| Formula | Symmetry | Method | Result |
|---|---|---|---|
| Pa₂BrCl₈ | C2/m | r2SCAN+rVV10 shifted to the HSE06 gap | refractive index at long wavelengths 2.17; electronic permittivity 4.72; refractive index at 589 nm 1.79; birefringence at long wavelengths 0.839; birefringence at 589 nm 0.468; onset of direct absorption at 1 per μm 0.85 eV |
| Sc₄MnRh₅ | P4/mmm | r²SCAN | volume 16.0 Å³/atom |
| CoIrCuSi | F4̄3m | r²SCAN | reflectance (450 nm) 47 %; reflectance (550 nm) 54 %; reflectance (633 nm) 58 %; reflectance (650 nm) 60 % |
| TlAgFeBr₄ | I4̄ | r2SCAN+U+rVV10 | effective density of valence states at 300 K 6.6e+19 per cm³; distance to the next valence band of its spin 0.20 eV; distance to the valence top of the other spin 0.06 eV |
| Rb₄Cu₂BiSb | Amm2 | r2SCAN+rVV10 | theoretical band gap 1.19 eV |
| Cs₆WP₄ | P6₃mc | r2SCAN+rVV10 | field gradient Vzz (W) 2.86 ×10²¹ V/m²; field gradient's asymmetry (W) 0.00 |
| La₃Co₂O₉ | Cc | r2SCAN+U | electron mass (at 3° from c) 43 m_e |
| germanous oxide | Imm2 | HSE | theoretical band gap 3.19 eV |